DFT results

When GaAlSb2 (R3m) is calculated with PET-OMat-S (machine-learned potential), the formation energy is -0.1 eV per atom.
When a neutral native O interstitial in cristobalite-type germanium oxide (#92) (24-atom simulation cell, Ge-rich chemical potentials) is calculated with LDA (remark: doubtful: it includes the strain energy of another functional's geometry), the formation energy is 3.6 eV.
We ran LAK on 4H-germanium (0001) (13.3 Å thick hydrogen-passivated film) (remark: doubtful: it includes the strain energy of another functional's geometry) and found that its surface energy relative to the bulk and H2 molecules is 0.213 J/m².
When Co at the Au position in Rb₃Au₃Sb₂ (#166) (substitution level 1/12) is calculated with PBEsol, the net spin moment of the cell is 1.999 μB and the largest spin moment on one atom is 1.676 μB.
We ran PET-MAD-S 1.6 (machine-learned potential) on Ti₂CN (11-20) (#166) (film 7.6 angstroms in thickness) and found that its surface energy is 3.6 J/m².
When a neutral vacant N site in hexagonal antiperovskite LiBa₃N (30-atom host supercell) is calculated with r2SCAN, the mean outward shift of the defect site's first shell of neighbours is 0.230 Å and the largest shift of a host atom is 0.240 Å.
When Tl₄Br₃Cl (#221) is calculated with MACE-MPA-0 (machine-learned potential), the volume is 38 Å³ per atom.
We ran PBE on orthorhombic copper germanium selenide and found that its density of states within about 0.2 eV of the Fermi level is 0.149 states/eV per atom.
We ran PBE+D3(BJ) on a 2D form of Sb₂SeTe₂ (#6) (1L nanosheet) (remark: doubtful) and found that its ionization potential is 5.1 eV.
When Ba₂ZrRuO₆ (#12) is calculated with PBE, the lattice constant a is 11.03 Å, the lattice constant b is 3.303 Å, the lattice constant c is 7.906 Å, the density is 6.489 g/cm³, the mean distance to the nearest neighbour is 2.190 Å and the β of the conventional cell is 90.59 °.
We ran PBEsol on a thin film exposing the (001) face of Si₂C₃ (~8 Å thick, outermost Si replaced by Ge) and found that its calculated band gap is 0.0 eV.
We ran LDA on a 2D form of MoSeTe (#6) (1L nanosheet) and found that its cleavage energy is 0.3 J/m².